Computed values

PET-OMAD-S (machine-learned potential) gives Ge$_{11}$Si in Cm, monoclinic ((010) biaxial strain, ε = +1%) an energy relative to the unstrained cell of 1.975 meV/atom and a mean in-plane stress, positive in tension of 1.388 GPa. MACE-MPA-0 (machine-learned potential) predicts that cubic Cs3AlF6 in Fm-3m (+2% uniaxial strain along [111], other dimensions held) has an energy relative to the unstrained cell of 1.031 meV/atom and a uniaxial stress, positive in tension of 0.757 GPa. PET-OMAD-S+D3(BJ) (machine-learned potential) predicts that ordered Mg$_{0.25}$Zn$_{0.75}$Sn$_{0.5}$Si$_{0.5}$N$_{2}$ in C2, monoclinic (under uniaxial strain of -1.2% in the [100] direction) has an energy relative to the unstrained cell of 1.029 meV/atom and a uniaxial stress, positive in tension of -2.384 GPa. r²SCAN gives Ba2TiSnO6 in Amm2 (+2% uniaxial strain along [001], other dimensions held) an energy relative to the unstrained cell of 3.424 meV/atom and a uniaxial stress, positive in tension of 4.428 GPa. PET-MAD-S 1.6 (machine-learned potential) predicts that a freestanding sheet of ordered W$_{0.25}$Mo$_{0.75}$O$_{3}$ (-1% in-plane biaxial strain) has an energy relative to the unstrained cell of 2.327 meV/atom and a mean in-plane stress, positive in tension of -1.968 N/m. rigid-ion Morse (force field) predicts that MgZn$_{2}$O$_{3}$ in Cc, monoclinic (under uniaxial strain of -4.5% in the [001] direction, other dimensions fixed) has an energy relative to the unstrained cell of 13.55 meV/atom and a uniaxial stress, positive in tension of -8.318 GPa. SevenNet-l3i5 (machine-learned potential) predicts that Y$_{3}$InN$_{4}$ in R$\bar{3}$m, rhombohedral (under uniaxial strain of -2.4% in the [0001] direction, other dimensions fixed) has an energy relative to the unstrained cell of 7.559 meV/atom and a uniaxial stress, positive in tension of -7.095 GPa. LDA predicts that ordered Ba$_{0.5}$Ca$_{0.5}$Hf$_{0.5}$Ti$_{0.5}$O$_{3}$ in I$\bar{4}$, tetragonal ((001) biaxial strain, ε = -3%) has an energy relative to the unstrained cell of 24.12 meV/atom and a mean in-plane stress, positive in tension of -10.43 GPa. SevenNet-0 (machine-learned potential) predicts that chalcopyrite CuInSe$_{2}$ ((001) biaxial strain, ε = +1.5%) has an energy relative to the unstrained cell of 1.494 meV/atom and a mean in-plane stress, positive in tension of 0.614 GPa. MACE-MPA-0 (machine-learned potential) gives Hf3ZrC2N2 in Pm (+1% uniaxial strain along [001]) an energy relative to the unstrained cell of 1.637 meV/atom and a uniaxial stress, positive in tension of 4.311 GPa. PBE predicts that GeZrO4 in P21/m (+2% uniaxial strain along [010]) has an energy relative to the unstrained cell of 2.237 meV/atom and a uniaxial stress, positive in tension of 3.294 GPa. PBEsol gives ordered Sn$_{0.75}$Si$_{0.25}$O$_{2}$ in R$\bar{3}$, rhombohedral ((0001) biaxial strain, ε = +1%) an energy relative to the unstrained cell of 3.008 meV/atom and a mean in-plane stress, positive in tension of 5.042 GPa. PET-OMat-S (machine-learned potential) predicts that ordered AlP$_{0.25}$Sb$_{0.75}$ in Pmm2, orthorhombic ((001) biaxial strain, ε = +2%) has an energy relative to the unstrained cell of 5.510 meV/atom and a mean in-plane stress, positive in tension of 1.583 GPa. PET-OMat-S (machine-learned potential) predicts that ordered Zr$_{0.75}$Hf$_{0.25}$O$_{2}$ in P$\bar{4}$m2, tetragonal ((001) biaxial strain, ε = +2%) has an energy relative to the unstrained cell of 14.88 meV/atom and a mean in-plane stress, positive in tension of 10.01 GPa. r²SCAN+rVV10 gives Ba2TiPbO6 in Amm2 (-1.5% uniaxial strain along [100]) an energy relative to the unstrained cell of 2.030 meV/atom and a uniaxial stress, positive in tension of -2.987 GPa. PET-OMat-S (machine-learned potential) gives SiGe in Imm2 (-1.5% biaxial strain in the (001) plane, other dimensions held) an energy relative to the unstrained cell of 5.630 meV/atom and a mean in-plane stress, positive in tension of -2.655 GPa. PET-MAD-S 1.6 (machine-learned potential) predicts that C54 TiSi$_{2}$ ((010) biaxial strain, ε = -1.6%) has an energy relative to the unstrained cell of 9.462 meV/atom and a mean in-plane stress, positive in tension of -7.191 GPa. PBEsol+D3(BJ) predicts that SbSeI in Pnma, orthorhombic (under uniaxial strain of +1% in the [100] direction, other dimensions fixed) (remark: doubtful: it includes the strain energy of another functional's geometry) has an energy relative to the unstrained cell of 4.009 meV/atom. PET-OMat-S (machine-learned potential) gives ordered ScGa$_{0.5}$Al$_{0.5}$O$_{3}$ in Cm, monoclinic ((100) biaxial strain, ε = +1.2%) an energy relative to the unstrained cell of 1.638 meV/atom and a mean in-plane stress, positive in tension of 2.004 GPa. EAM (force field) predicts that Mo in Im$\bar{3}$m, cubic (under uniaxial strain of +1.2% in the [111] direction) has an energy relative to the unstrained cell of 2.001 meV/atom and a uniaxial stress, positive in tension of 3.377 GPa. vdW-DF-cx predicts that trigonal Se in P3$_{2}$21, trigonal ((0001) biaxial strain, ε = +1%) has an energy relative to the unstrained cell of 0.520 meV/atom and a mean in-plane stress, positive in tension of 0.324 GPa. PBEsol gives Al2PAs in P3m1 (-1.6% uniaxial strain along [0001]) an energy relative to the unstrained cell of 2.510 meV/atom and a uniaxial stress, positive in tension of -2.278 GPa. LDA predicts that h-BN in P63/mmc (+2.4% biaxial strain in the (0001) plane, other dimensions held) has an energy relative to the unstrained cell of 33.50 meV/atom and a mean in-plane stress, positive in tension of 24.20 GPa. Stillinger-Weber (force field) gives ordered CdSe$_{0.5}$S$_{0.5}$ in P$\bar{4}$m2, tetragonal ((001) biaxial strain, ε = -0.75%) an energy relative to the unstrained cell of 0.980 meV/atom and a mean in-plane stress, positive in tension of -0.807 GPa. PBE gives rutile GeO2 in P42/mnm (-0.75% uniaxial strain along [110]) an energy relative to the unstrained cell of 0.739 meV/atom and a uniaxial stress, positive in tension of -2.825 GPa. GFN1-xTB (tight binding) gives RuW$_{7}$ in Im$\bar{3}$m, cubic (under uniaxial strain of +1.6% in the [111] direction, other dimensions fixed) an energy relative to the unstrained cell of 5.967 meV/atom and a uniaxial stress, positive in tension of 6.664 GPa. PET-OMAD-S (machine-learned potential) predicts that Pb$_{2}$NbZrO$_{6}$ in Fm$\bar{3}$m, cubic (under uniaxial strain of +1% in the [110] direction) has an energy relative to the unstrained cell of 0.490 meV/atom and a uniaxial stress, positive in tension of 1.125 GPa. LDA gives zinc-blende GaAs in F-43m (-1.2% biaxial strain in the (110) plane) an energy relative to the unstrained cell of 3.316 meV/atom and a mean in-plane stress, positive in tension of -1.973 GPa. SevenNet-l3i5+D3(BJ) (machine-learned potential) gives Ba$_{3}$B$_{2}$As$_{4}$ in P2$_{1}$2$_{1}$2$_{1}$, orthorhombic ((010) biaxial strain, ε = +1%) an energy relative to the unstrained cell of 0.801 meV/atom and a mean in-plane stress, positive in tension of 0.384 GPa. Tersoff (force field) gives ordered Ge$_{0.125}$Si$_{0.875}$ in P$\bar{4}$m2, tetragonal ((001) biaxial strain, ε = -2%) an energy relative to the unstrained cell of 7.370 meV/atom and a mean in-plane stress, positive in tension of -2.934 GPa. PBE predicts that Mg4STe3 in P-4m2 (+1.5% biaxial strain in the (001) plane) has an energy relative to the unstrained cell of 1.507 meV/atom and a mean in-plane stress, positive in tension of 0.514 GPa. PBE predicts that KScSn$_{2}$O$_{6}$ in Pmm2, orthorhombic ((010) biaxial strain, ε = -0.75%) has an energy relative to the unstrained cell of 1.143 meV/atom and a mean in-plane stress, positive in tension of -1.481 GPa.